Computed values

Formula & Symmetry & Method & Result & lab value \\
\hline
inverse trirutile V$_{2}$WO$_{6}$ & - & r2SCAN+U & density 6.61 g/cm³; energy above competing phases -35 meV/atom & density = 6.64 g/cm³ (trirutile, powder, X-ray density) \\
Na$_{2}$CdS$_{2}$ (sodium cadmium sulfide) & #60 & DFT-HSE06 & calculated least direct gap 2.89 eV & - \\
TcTe2Cl12 & R-3m & r2SCAN+rVV10 & calculated band gap 1.84 eV & - \\
Sr2EuSnS4 & P4/mmm & DFT-r2SCAN & density 4.50 g/cm³; energy above competing phases 33 meV/atom; cohesive energy 4.55 eV/atom & - \\